Compound & Symmetry & Theory & Enthalpy of formation [eV/atom] \\
\hline
C7Si & R3m & PET-OMat-S (machine-learned potential) & 0.33 \\